Computed values

| crystal | space group | case | method | result |
|---|---|---|---|---|
| UFeSi | Pnma, #62 | - | SOGGA | density of states N(E) averaged over approximately EF ± 0.4 eV 1.580 states/eV per atom |
| (010)-oriented CaIr2B2 surface | Fddd, #70 | d_slab = 4.6 Å | GGA-PBEsol | surface energy 2.0 J m-2 |